First-principles data

Formula & Symmetry & System & Theory & Remark & Result \\
\hline
YLu & #164 & 2/2 superlattice & SevenNet-0 (machine-learned potential) & doubtful: it relaxed to a cell whose proportions differ from the given one's by over 8% & volume 31.2 Å³ per atom \\
LaTiGe & P4/nmm & - & DFT-PBEsol & - & density of states within about 0.4 eV of the Fermi level 1.235 states/eV per atom; spin polarisation near the Fermi level -1.37 %; largest spin moment on one atom 0.113 μB \\